Calculated properties

When the (100) surface of Y2Cu2O5 in C2/m (11.5 Å film) is calculated with GGA-PBEsol, the vacuum work function is 5.0 eV.
When the (001) surface of Au5Ag6Ga in Immm (6.0 Å film) is calculated with HISS (remark: doubtful), the vacuum work function is 4.5 eV.